DFT results

| Crystal | Case | Method | Decrease in step formation energy per step period upon structural relaxation [meV] | Number of missing neighbors within 3.46 Å per step period, in excess of those of the terraces | Period along the step edge [Å] | Step height h [Å] |
|---|---|---|---|---|---|---|
| intermetallic Al3Sc | A-type step on the (111) surface, L12 structure, unreconstructed, one layer high, from the vicinal (223) surface with terraces 11.6 Å wide, second lowest-energy edge termination in PBEsol at midway chemical potentials, whose least coordinated atom is Al with 7 neighbours, with 0.33 fewer Sc atoms per period than the crystal and its terraces would have | DFT (PBEsol) | 24 | 4 | 5.76 | 2.35 |